| Compound | Symmetry | System | Method | Result |
|---|---|---|---|---|
| ScRu3C | Pm-3m | - | SevenNet-0 (machine-learned potential) | volume per atom 14 Å³ per atom |
| CdI2 | - | isolated sheet | PBE+D3(BJ) | electron affinity (EA) 3.8 eV |